Cu2O (copper oxide) (space group Pn-3m, #224), substitutional Zn impurity at the Cu site (ZnCu), charge -1, atom: Zn with 2 O at 1.98 Å and 1 Cu at 2.48 Å, part of the defect / DFT (r2SCAN) / ground-state q_Bader(Zn): 0.65 e
bare zinc-blende ZnS(110), surface Zn atom (bonded to 2 S, and to O of the adsorbate; 0.4 Å below the adsorbate-free surface's top heavy atom; one of 2 alike) beside reacted O3 (split into 3 × O (on S and Zn)), θ = 0.82 nm⁻² / r²SCAN on r²SCAN+rVV10 geometries (remark: other products may be lower) / ground-state partial charge on Zn from Bader analysis: 1.08 e / Bader charge of Zn with the core hole (hole charge included): 1.59 e / peak-to-peak variation of the initial-state zinc 2p3/2 shift among like atoms: 0.19 eV